Simulation summary

revTPSS run on BiSbSeTe2, 2D sheet finished: calculated smallest direct gap = 1.078 eV